Compound & Symmetry & System & Method & Remark & Average residual resistivity per at.% over crystal directions, dilute limit [μΩ cm per at.%] \\
\hline
Cu2Al3 & P-3m1 & interstitial C & PBEsol + defect scattering theory & not checked against measurements & 25.1 \\